Calculated properties

Crystal, Method, Remark, Log10 of the desorption rate constant in s⁻¹ (200 °C), Log10 of the desorption rate constant in s⁻¹ (300 °C), Log10 of the desorption rate constant in s⁻¹ (400 °C)
SiO/Ir(111), detailed balance with unit sticking on RPBE//rev-vdW-DF2, the same calculation in rev-vdW-DF2 missed its lab check on binding energies, -10.4, -5.9, -2.7